Calculated properties

PBEsol ΔSCF on r²SCAN+rVV10 geometries run on clean monoclinic ZrO2(-111) surface, surface Zr atom (bonded to 6 O, and to Cl of the adsorbate; 1.3 Å below the adsorbate-free surface's top heavy atom; one of 4 alike) beside reacted Si2Cl6 (split into Cl4Si2 (on O and Zr) and 2 × Cl (on Zr)), surface coverage 0.75 nm⁻² (remark: its lab check passed, but had no case like this; other products may be lower; less sure for a transition metal in a compound) finished: core-level Zr 3d5/2 binding-energy shift (relative to the substrate's own line) = -0.03 eV